Computed values

DFT-r2SCAN predicts that Ti2TcCo (Fm-3m) has a volumetric mass density of 7.54 g/cm³, a ΔE vs. competing phases of -38 meV per atom, a cohesive energy Ec of 5.60 eV atom⁻¹ and an electronic DOS g(EF) of 0.32 per eV per atom.

r²SCANh predicts that cubic MgHf3N (Pm-3m, no. 221) has a volumetric mass density of 10.81 g/cm³ and a ΔE vs. competing phases of 160 meV per atom.

DFT-r2SCAN predicts that monoclinic Ta44VB90 (C2/m, no. 12) has a volumetric mass density of 12.15 g/cm³, a ΔE vs. competing phases of 63 meV per atom, a cohesive energy Ec of 7.44 eV atom⁻¹ and an electronic DOS g(EF) of 0.30 per eV per atom.

When Ti2AlN (P63/mmc) is measured, the density is 4.3 g/cm³. DFT-r2SCAN gives MAX-phase Ti2AlN a volumetric mass density of 4.34 g/cm³, a ΔE vs. competing phases of -41 meV per atom, a cohesive energy Ec of 5.73 eV atom⁻¹ and an electronic DOS g(EF) of 0.46 per eV per atom.